DFT-LDA predicts that a 2D slab of boron nitride (BN) (P-6m2) (1 ML) has an ionization energy of 6.09 eV.